First-principles data

HSE06-D3(BJ)//r2SCAN+rVV10 with a CCSD(T) cluster correction predicts that the etch step (*O)3SiCl + HF(g) + H2O(g) → (*O)2SiClF + *OH + H2O(g) (HF breaking the Si-O back bond, with H2O as the proton's relay) on α-cristobalite SiO$_{2}$(101) with a surface Cl concentration of 4.9 × 10¹⁴ atoms/cm² (cell area 1.63 nm²) (remark: not checked against measurements; the product is barely a minimum) has an energy change on forming the adsorbed products from the separated reactants of 0.35 eV.

rev-vdW-DF2 on r2SCAN+rVV10 geometries predicts that the reaction Si-CH3 + HBr → Si-Br + CH4 of one molecule with one Si-CH3 bond in organosilicate glass (SiCOH) with one methyl group to three Si (modelled as Si30C10O55H30) (at one 1.83 Å bond picked as typical, with the attacked Si bonded to 3 O and 1 C, and the leaving C to 3 H and 1 Si at angles of 109°, 111° and 112° to the bond) (remark: the same calculation in r2SCAN+rVV10 missed its lab check on reaction energies; the glass is a bond-switching model) has an E$_{products}$ − E$_{reactants}$ (free molecule and empty glass as reactants, byproduct removed to the gas phase) of -0.84 eV.

optB88-vdW//rev-vdW-DF2 predicts that the reaction Rh(acac)(cod)* + O* → Rh(CH3C(O)CHC(CH2)O)(cod)* + OH* on Rh(211) (acac: acetylacetonate, cod: 1,5-cyclooctadiene) (remark: this method puts whole depositions too far uphill) has a reaction energy with each species adsorbed separately of -0.59 eV.

optB88-vdW//rev-vdW-DF2 gives dissociation of adsorbed SiH$_{3}$CH$_{3}$ into SiH$_{2}$CH$_{3}$* and H* on Si-terminated Mo$_{3}$Si(110) bearing 3.7 N(CH$_{3}$)$_{2}$ per nm² (supercell area of 1.35 nm²) (remark: not checked against measurements; the layer rearranges into a higher form than its reference, and a lower one may exist; the search may have missed a lower arrangement of the layer) a reaction energy with each species adsorbed separately of 0.14 eV.

r2SCAN+rVV10//rev-vdW-DF2 predicts that the CHCHCCHCHC* fragmentation step giving CHCCHCHC* + CH* on an Pt(111) slab (remark: not checked against measurements) has a reaction energy with each species adsorbed separately of -0.39 eV.

rev-vdW-DF2//r2SCAN+rVV10 predicts that the etch step (*N)2Si(OH)2 + H2O(g) + H2O(g) → (*N)Si(OH)3 + *NH + H2O(g) (H2O breaking the Si-N back bond, with a second H2O as the proton's relay; once the site has reacted with 1 H2O; the site also has a dative bond to *NH2) on β-Si3N4(0001) with 6.0 OH and 6.0 NH per nm² (1.50 nm² cell) (remark: not checked against measurements; includes the relief of any strain from the step before; the surface is metastable, as it has a lower form) has an energy of the separated products relative to the separated reactants of 0.20 eV and an energy change on forming the adsorbed products from the separated reactants of -0.22 eV.

r2SCAN+rVV10 predicts that the reaction La-O + NH3 → La-NH2 + H-O of one molecule with one La-O bond in vitreous La$_{2}$Hf$_{2}$O$_{7}$ (one 2.43 Å bond, chosen for its low-lying saddle point, between the attacked La (bonded to 5 O) and the leaving O (bonded to 1 Hf and 2 La, at 118° and 129° to the bond)) (remark: this method missed its lab check on reaction energies; a learned potential made the glass; other bonds change too; the search is unsure in glasses with a metal; the attacked bond doesn't fully break) has an E(product) − E(empty glass) − E(free molecule) of 0.00 eV.

rev-vdW-DF2 gives the reaction Al(CH3CH(CH2)CH3)3Cl* + ZrCpCl2* → Al(CH3CH(CH2)CH3)2Cl* + Zr(CH3CH(CH2)CH3)CpCl2* on Al-terminated D023-ZrAl3(110) (remark: this method puts whole depositions too far uphill) a reaction energy with each species adsorbed separately of 0.23 eV.

r2SCAN+rVV10//rev-vdW-DF2 predicts that splitting of chemisorbed CH$_{3}$CH(CH$_{3}$)NH$_{2}$ into adsorbed CH$_{3}$CH(CH$_{2}$)NH$_{2}$ and a hydrogen adatom on Al-terminated NiAl(100) (remark: not checked against measurements) has a reaction energy with each species adsorbed separately of -0.88 eV.

r2SCAN+rVV10//rev-vdW-DF2 gives splitting of chemisorbed SiBr$_{2}$I$_{2}$ into adsorbed SiBrI$_{2}$ and a bromine adatom on Si-terminated Mo$_{5}$Si$_{3}$(110) (remark: not checked against measurements) a reaction energy with each species adsorbed separately of -0.32 eV.

HSE06-D3(BJ)//r2SCAN+rVV10 with a ωB97M-V cluster correction predicts that the etch step (*Si)SiBr3 + HBr(g) → *SiH + SiBr4(g) (HBr breaking the last Si-Si back bond; once the site has reacted with 2 HBr) on H-Si(111) surface with each top Si atom singly terminated (cell area 1.15 nm²) (remark: not checked against measurements; may include the relief of strain in an etched pit) has an energy of the separated products relative to the separated reactants of -1.14 eV, an energy change on forming the adsorbed products from the separated reactants of -1.70 eV and an E$_{des}$ of the gaseous product of 0.56 eV.

optB88-vdW//rev-vdW-DF2 predicts that SiIOCH(CH$_{3}$)$_{2}$* dissociation to CH$_{3}$CH(CH$_{3}$)O* and SiI* on the silicon-terminated (021) surface of C49-phase TiSi$_{2}$ (a < c < b setting) (remark: not checked against measurements) has a reaction energy with each species adsorbed separately of -0.62 eV.

r2SCAN+rVV10//rev-vdW-DF2 gives cyclo[C(CH(CH$_{2}$)(CH$_{3}$))CHCHC(CH$_{3}$)CHCH]* + O* → cyclo[C(C(CH$_{2}$)(CH$_{3}$))CHCHC(CH$_{3}$)CHCH]* + OH* on Ru(10$\bar{1}$5) (remark: not checked against measurements) a reaction energy with each species adsorbed separately of -0.31 eV.

r2SCAN+rVV10//rev-vdW-DF2 gives the Ni(CH$_{2}$CHCH$_{2}$)* + O* → Ni(CH$_{2}$CHCH)* + OH* step on the (111) surface of Ni (remark: this method puts whole depositions too far uphill) a reaction energy with each species adsorbed separately of -0.14 eV.

optB88-vdW//rev-vdW-DF2 gives the reaction AlH(CH3)2I* → AlH(CH3)2* + I* on Al/Cu-terminated θ-CuAl2(101) (remark: this method puts whole depositions too far uphill; a bond is so stretched that an adsorbate may be little more than its pieces) a reaction energy with each species adsorbed separately of -0.06 eV.

HSE06-D3(BJ)//r2SCAN+rVV10 gives the reaction N-H* + N-Ti(NH2)3* → (N)2Ti(NH2)2* + NH3 (condensation; following N-H* + TiCl4 → N-TiCl3* + HCl and then N-TiCl3* + NH3 → N-TiCl2(NH2)* + HCl and then N-TiCl2(NH2)* + NH3 → N-TiCl(NH2)2* + HCl and then N-TiCl(NH2)2* + NH3 → N-Ti(NH2)3* + HCl; the grafted Ti is bonded to one NH and one NH2 of the surface) on AlN(10-10), with one NH2 on each top Al and one H on each top N (0.93 nm² cell) (remark: not checked against measurements) a reaction energy to the separated products of 0.72 eV, an energy of reaction to the separated products at the best site found of -0.29 eV, an E$_{adsorbed}$ products − E$_{reactants}$, before desorption of -0.10 eV and a ΔE$_{des}$ (gaseous product) of 0.82 eV.

optB88-vdW//rev-vdW-DF2 predicts that the reaction Ni(cyclo[C(CHCH3)CHCHCHCH])(EtCp)* → Ni(EtCp)* + cyclo[C(CHCH3)CHCHCHCH]* on Al-terminated Ni2Al3(10-11) (remark: this method puts whole depositions too far uphill) has a reaction energy with each species adsorbed separately of -0.86 eV.

PBE0-D3(BJ) on r2SCAN+rVV10 geometries gives the reaction Al-O + H2 → Al-H + H-O of one molecule with one Al-O bond in vitreous Al$_{2}$SiO$_{5}$ (one representative scissile bond (1.87 Å), attacked Al centre bound to 5 O, leaving-group O bound to 4 Al at 84°, 123° and 138° to the scissile bond) (remark: the same calculation in r2SCAN+rVV10 missed its lab check on reaction energies; a learned potential made the glass; other bonds change too; the search is unsure in glasses with a metal) an E(product) − E(empty glass) − E(free molecule) of 2.12 eV.

RPBE//rev-vdW-DF2 gives breakdown of SiH$_{3}$CH$_{2}$CHCH$_{2}$ already adsorbed on Co/Si-terminated CoSi$_{2}$(110) into CH$_{2}$CHCH$_{2}$* and SiH$_{3}$* (remark: not checked against measurements) a reaction energy with each species adsorbed separately of -0.23 eV.

r2SCAN+rVV10//rev-vdW-DF2 gives Hf(NH)Br$_{3}$* → Hf(HBr)NBr$_{2}$* on Hf/N-terminated HfN(100) (remark: this method puts whole depositions too far uphill) a reaction energy with each species adsorbed separately of 3.31 eV.

optB88-vdW//rev-vdW-DF2 gives the reaction Si2H6* → 2 SiH3* on Si-terminated MnP-type RhSi(011) (axes b < a < c) precovered with 4.4 CH2CHCH2 per nm² (supercell area of 1.58 nm²) (remark: not checked against measurements; an adsorbed state may be short-lived) a reaction energy with each species adsorbed separately of -0.83 eV.

rev-vdW-DF2 on r2SCAN+rVV10 geometries gives the reaction Zr-O + CH3OH → Zr-OCH3 + H-O of one molecule with one Zr-O bond in amorphous ZrO2 (mean over 3 typical bonds) (remark: the same calculation in r2SCAN+rVV10 missed its lab check on reaction energies; a learned potential made the glass; the search is unsure in glasses with a metal; many such bonds gave no path; at some sites the attacked bond doesn't fully break) an E(product) − E(empty glass) − E(free molecule) of 2.39 eV.

optB88-vdW//rev-vdW-DF2 gives SiH$_{4}$(a) → SiH$_{3}$(a) + H(a) on Ti$_{5}$Si$_{3}$(0001)-Si/Ti (remark: not checked against measurements; the program warned about an electronic state) a reaction energy with each species adsorbed separately of -1.04 eV.

RPBE//rev-vdW-DF2 gives the reaction NiCl* → Ni* + Cl* on Ni/Si-terminated NiSi(010) (axes b < a < c) (remark: this method puts whole depositions too far uphill) a reaction energy with each species adsorbed separately of -0.18 eV.

r2SCAN+rVV10//rev-vdW-DF2 predicts that the reaction N2* → 2 N* on Mo/Si-terminated tetragonal MoSi2(110) (remark: not checked against measurements) has a reaction energy with each species adsorbed separately of -2.17 eV.

ωB97M-V//r2SCAN+rVV10 gives the ligand transfer F* + SiCl2(CH3)2 → Cl* + SiFCl(CH3)2, which hands Cl to a top Pb atom (originally bonded to 7 F) on β-PbF2(111) (1.35 nm² cell) (remark: not checked against measurements; may include a rearrangement of the surface) a ΔE$_{r}$ from the lowest-energy bound state found to the separated products of 0.68 eV.

RPBE//r2SCAN+rVV10 gives the reaction CH3* + H* → CH4(g) (recombinative desorption) at two neighbouring rebonded atoms at a step's foot (Ge-CH3 and Ge-H) on otherwise clean Si(001)-2×1 with rebonded SB steps (4.73 nm² cell) (remark: not checked against measurements; a structure isn't fully relaxed; the steps were kept buckled, though a level form with spins is lower in some methods) an energy change of reaction up to the adsorbed products of 0.72 eV.

RPBE//r2SCAN+rVV10 predicts that the reaction GeH3C4H9(g) → GeH2C4H9* + H* (dissociative adsorption) at neighbouring atoms of two dimers in one row (bare Ge and bare Ge) on clean Ge(001)-2×1 (2.56 nm² cell) (remark: not checked against measurements; a state with two lone dangling bonds may have a lower, spin-polarized form) has an energy of reaction, from isolated reactants to product of -0.49 eV.

RPBE//rev-vdW-DF2 predicts that the reaction HfCp2Cl2* → Hf(cyclo[CCHCHCHCH])CpCl2* + H* on Si-terminated HfSi(210) (axes b < c < a) (remark: this method puts whole depositions too far uphill; an adsorbate's ring lies on the surface, and has nearly left its metal) has a reaction energy with each species adsorbed separately of 0.36 eV.

r2SCAN+rVV10 gives the reaction OH* + H2O2 → OOH* + H2O (surface group's replacement) on hydroxylated monoclinic HfO2(-111), with 2.3 terminal OH and 2.3 bridging OH per nm² (1.31 nm² cell) (remark: not checked against measurements; the reference surface relaxed to a lower form; the surface rearranged as it relaxed) an energy of the separated products relative to the separated reactants of -0.27 eV, an E$_{rxn}$ at the preferred site among those considered (non-interacting reactants to non-interacting products) of -0.43 eV, a pre-desorption reaction energy E$_{rxn}$ (vs. separated reactants) of -1.40 eV and a ΔE$_{des}$ (gaseous product) of 1.13 eV.

r2SCAN on r2SCAN+rVV10 geometries predicts that the reaction S-S + HBr → S-Br + H-S of one molecule with one S-S bond in vitreous GeS$_{2}$ (at one 2.06 Å bond picked as typical, with the attacked S bonded to 2 S, and the leaving S to 1 S and 1 Ge at an angle of 96° to the bond) (remark: the same calculation in r2SCAN+rVV10 missed its lab check on reaction energies; a learned potential made the glass) has an E(product) − E(empty glass) − E(free molecule) of 1.02 eV.

HSE06-D3(BJ)//r2SCAN+rVV10 predicts that the etch step *Al + *OH + HCl(g) → *Al-Cl + H2O(g) (HCl turning OH into H2O) on hydroxylated α-Al$_{2}$O$_{3}$(0001) slab with a terminal OH density of 5.1 nm⁻² and a bridging OH density of 5.1 nm⁻² (cell area 1.37 nm²) (remark: not checked against measurements) has an energy of the separated products relative to the separated reactants of -0.42 eV, an energy change on forming the adsorbed products from the separated reactants of -1.16 eV and an E$_{des}$ of the gaseous product of 0.73 eV.